Computed values

Compound, Symmetry, System, Theory, Remark, Result
atomic hydrogen adsorbed on the Rh(211) surface with 1.7 preadsorbed acetylacetonate ligands per nm², -, "1.78 nm² cell, acac: acetylacetonate", rev-vdW-DF2, -, adsorbate net charge from Bader charge analysis -0.18 e; adsorption-induced work function change 0.03 eV; highest harmonic vibrational frequency of the adsorbate 1303 cm-1
"Si₂Cl₆/C54-TiSi₂(111) (Si termination, C₆H₆ precoverage 1.7 nm⁻²)", -, supercell area of 1.82 nm², optB88-vdW//rev-vdW-DF2, the same calculation in rev-vdW-DF2 missed its lab check on clean surfaces; the clean surface's cell may differ in width, ΔE_ads relative to the clean surface (positive = weaker adsorption) -0.35 eV
amorphous Ga-Zn oxide (Ga:Zn = 1:5), -, "O atom (neighbours Zn at 1.98 Å (which has 4 O), Zn at 1.98 Å (4 O), Zn at 2.00 Å (4 O), Zn at 2.04 Å (4 O); 2.73 Å from the defect) at an O vacancy holding one H (charge +1; as H on metal; the missing O was bonded to 5 Zn; nearest metals Zn at 1.9 Å, Zn at 2.3 Å, Zn at 2.3 Å, Zn at 2.4 Å and Zn at 2.7 Å)", r2SCAN ΔSCF, "not checked against measurements; a learned potential made the glass; without the cell's charged background, about 0.2 eV higher per unit of positive charge", O 1s BE shift vs. mean O BE of the defect-free film 0.21 eV
amorphous In-Ga mixed oxide with a molar In-to-Ga ratio of 1:2, -, "In atom (bonded to 5 O; 3.08 Å from the defect) at an O vacancy holding one H (charge -1; as H on metal; the missing O was bonded to 3 Ga; nearest metals Ga at 1.6 Å, Ga at 2.1 Å, Ga at 2.9 Å, In at 3.1 Å and In at 3.4 Å)", LAK on r2SCAN geometries, "such values missed their lab check, which had only other elements; a learned potential made the glass; metals trap two of the electrons, and in HSE06 such forms are almost never as stable as charge +1; includes a lasting rearrangement of the glass", ¹¹⁵In C_Q 187 MHz
Si3N4 on the polar faces of GaN, -, N atom (bonded to 4 Ga at 1.91 to 2.00 Å; 2.4 Å from the defect's centre; 3.2 Å into the GaN from the interface at the N face (000-1) of GaN) at interstitial H (charge -1; 4.6 Å into the GaN from the interface at the N face (000-1) of GaN) in a stack, r2SCAN ΔSCF on HSE06 geometries, atoms' shifts narrowly missed their lab check; one small model of the interface, N 1s XPS chemical shift relative to the average binding energy inside defect-free GaN -0.70 eV
wurtzite AlN, "P6₃mc, No. 186", "Y_Al-V_N complex, minimum-energy configuration at every charge state", r2SCAN, the spin is unsure; not checked against measurements, "acceptor level (0/1−) above Ev 3.78 eV; shift per unit pressure of the (0/-1) defect level measured from the valence band edge, ET − EV 10 meV/GPa; pressure derivative of the (0/-1) level depth below the conduction-band minimum 32 meV/GPa"
Ta* on Al-terminated Al₃Ta(110) pre-covered with 6.5 Al nm⁻², -, supercell area of 1.4 nm², optB88-vdW//rev-vdW-DF2, the same calculation in rev-vdW-DF2 missed its lab check on clean surfaces; an adsorbed state may be short-lived, formation energy referenced to solid Ta 1.58 eV; ΔE_ads relative to the clean surface (positive = weaker adsorption) -0.56 eV
amorphous In2O3, -, "O atom (neighbours In at 2.08 Å (which has 5 O), In at 2.16 Å (5 O), In at 2.23 Å (5 O), In at 2.24 Å (4 O); 2.61 Å from the defect) at an O vacancy (charge 0; the missing O was bonded to 4 In; nearest metals In at 1.7 Å, In at 2.0 Å, In at 2.3 Å, In at 2.7 Å and In at 3.4 Å), 1 eV broadening, energy scale calibrated to ZnO's measured peak", r2SCAN with half a core hole, such values missed their lab check; a learned potential made the glass, photon energy at which the O K-edge absorption cross section first reaches 0.25 Mb 531.29 eV; absorption-weighted mean photon energy ⟨E⟩ at the O K edge from 528 to 548 eV 538.52 eV; O K-edge XAS peak position (1st of 3 peaks) 532.9 eV; O K-edge NEXAFS peak energy (2nd peak out of 3) 539.7 eV; O K-edge XANES peak position (peak 3 of 3) 545.3 eV
α-BeO, -, point defect Sr_Be, DD-RSH-CAM, the carriers may be the host's own, ZPL energy for electron capture by the +1 charge state 9.65 eV; relaxation energy for electron capture in charge state +1 1.38 eV; average phonon energy ⟨ħω⟩ for electron trapping at a defect of charge +1 106 meV; Huang–Rhys factor (lower bound) for electron capture in the +1 charge state 13.0; configuration-coordinate crossing-point barrier for electron capture by the +1 charge state 12.33 eV; vertical emission energy for radiative electron capture by the +1 state 8.26 eV
gaseous NbF5(OMe2)⁻, -, "doublet, anion of: (dimethyl ether)pentafluoroniobium", ωB97X-D3(BJ), -, ∠(F–Nb–O)_max 176 °
clean ZrN(100) surface, -, "ordered monolayer of the phosphonic acid C12H27O3P (R-PO(OH)2 → RPO3H* + ½ H2, R = dodecyl), coverage 3.82 molecules nm⁻², 2 per surface cell", BEEF-vdW on rev-vdW-DF2 geometries, this kind of calculation missed its lab check; such changes were mostly too negative, work function shift relative to the uncoated surface 0.32 eV
cadmium selenide (CdSe), "P6₃mc, No. 186", "wurtzite, (101̄0)[1̄21̄0] shear, all other stress components relaxed", r2SCAN, -, minimum Cd–Se distance at maximum stress among atoms that are neighbors in the unstrained crystal 2.64 Å; maximum Cd–Se bond length at peak stress (bonds as defined in the unstrained crystal) 2.72 Å
"SiGe:V (F-43m, [V] = 1.5×10²¹ cm⁻³, 6.25% of the Ge sublattice)", -, "ordered alloy, periodic dopants in charge state q = 0, undoped lattice parameters from r2SCAN, w/o SOC", LAK on r2SCAN geometries, not checked against measurements; one dopant per cell can't show mixed charge states, number of delocalised holes introduced per dopant 1
N_O defect near the interface between amorphous HfO₂ and the amorphous InGaZn₄O₇ beneath it, -, "distance to interface 2 = 5.5 Å, in a-HfO₂, Hf coordination number 4", HSE06, one site in one model; includes a wider rearrangement of the stack; not converged with the cell's size; this method missed its lab check; includes rebonding, ΔQ = (Σ mi ΔR_i²)^½ between charge states +4 and -1 46.6 amu^½ Å
O-deficient site (V_O) with added F close to the a-HfO₂/a-SiO₂ interface, -, 2.0 angstroms inside the HfO₂ (amorphous) from interface 1, HSE06, one site in one model; the defect moves or rebonds away from this site; a lower structure may be missing; not checked against measurements, "binding energy versus interstitial F 4.7 Å into amorphous HfO₂, positive if bound, p-type limit with EF at the a-HfO₂ VBM 1.82 eV; binding energy relative to interstitial F 4.7 Å into amorphous HfO₂, bound positive, midgap Fermi level of amorphous HfO₂ 1.82 eV"
CaMgSi₂O₆ in non-crystalline form, -, "reaction Si-O + HF → Si-F + H-O of one molecule with one Si-O bond, lowest located in a site search for this bond type", r2SCAN+rVV10, "barely checked against measurements; a learned potential made the glass; probably about 0.2 eV too low, to judge by coupled cluster on molecules; the search is unsure in glasses with a metal; the molecule may have easier ways to react; the attacked bond doesn't fully break", transition-state energy relative to the gas-phase molecule and pristine glass -0.49 eV